First-principles data

r²SCAN with HSE06's shift run on amorphous In0.37Si0.28Zn0.27Hf0.08O1.54 (remark: a learned potential made the glass) finished: calculated optical band gap (Tauc) = 3.28 eV, RI at 633 nm = 1.881